Calculated properties

titanium tin oxide (TiSn3O8) (Immm, orthorhombic), (001) plane strained biaxially by +1%; r2SCAN (remark: doubtful); electron effective mass: 1.18 electron masses
magnesium tin sulfide (MgSnS2) (P4/nmm, tetragonal); LDA; electron effective mass: 1.78 electron masses
C46H44N6S2 (P-1, triclinic); rVV10 (remark: doubtful); electron effective mass: 3.02 electron masses
Mg4ZnSeTe4 (Cm, monoclinic), (001) biaxial strain, ε∥ = +2.25%, ε⊥ = 0; r2SCAN; electron effective mass: 0.19 electron masses
MgK2SiTeSe3 (Cm, monoclinic); AK13; electron effective mass: 0.72 electron masses
KAgO2 (Pmmm); PBEsol; electron effective mass: 0.71 electron masses
cesium potassium indium bromide (CsK2InBr4) (I4/mmm, tetragonal), P = 4 GPa; r2SCAN-L; electron effective mass: 0.42 electron masses
beta-PbO (Pbcm), -1.6% uniaxial strain along [001]; r2SCAN+D3(BJ); electron effective mass: 0.35 electron masses
intermetallic BaLiBi (P63/mmc, hexagonal); PBEsol+D3; electron effective mass: 0.30 electron masses
cubic potassium metatantalate; GLLB-SC; electron effective mass: 0.52 electron masses; vs lab value: electron mass = 0.8 m_e (perovskite, density-of-states, Seebeck coefficient)
Mg2SnSiN4 (I-42m, tetragonal), P = 3 GPa; EV93; electron effective mass: 0.26 electron masses
HgInTeI (P3m1, trigonal), (0001) biaxial strain, ε∥ = +1.6%, ε⊥ = 0; r2SCAN+D3(BJ); electron effective mass: 0.14 electron masses